Computed values

bare monoclinic-phase HfO2 (-111) substrate, Cl atom (in Cl3Zr; bonded to Zr, and to Hf of the surface; one of 2 alike) of the adsorbed product of the step ZrCl4 → ZrCl3* + Cl*, coverage 0.76 per nm²; r2SCAN+rVV10 (remark: the product may have lower forms); chlorine–zirconium bond length 2.46 Å; Cl–Hf bond length to the surface 2.97 Å; vertical offset Δz from the highest non-H atom of the pre-adsorption surface 1.4 Å